Computed values

At the rev-vdW-DF2//r2SCAN+rVV10 level, the etch step (*CH2)2(*O)SiF + HF(g) + NH3(g) → (*CH2)2SiF2 + *OH + NH3(g) (HF breaking the Si-O back bond, with NH3 as the proton's relay; CH2 in place of two of the site's O neighbours) on α-cristobalite SiO2(101) at a single-silanol coverage of 4.9 groups/nm² (1.63 nm² slab model) (remark: not checked against measurements; a better way to the gas may need less) shows a desorption energy of the gas-phase product of 0.50 eV.